Calculated properties

Q: What does DFT-LDA give for YSc6InN8 (C2/m)?
A: The calculated smallest direct gap is 0.331 eV.

Q: What does MACE-MPA-0 (machine-learned potential) give for La2Ni4CoSi3 (P-4m2) (+5.4% shear strain between [100] and [001])?
A: The energy relative to the unstrained cell is 6.124 meV/atom and the shear stress is 2.278 GPa.

Task: estimate the DFT (PBEsol) result for Mn3Fe3PtCo (P4mm) (+0.75% biaxial strain in the (001) plane) (remark: doubtful).
Answer: strain normal to the (001) plane -0.627 %

Task: estimate the r2SCAN meta-GGA result for tetragonal Mn2NiIn3 (P4/mmm).
Answer: volume 17.3 Å³ per atom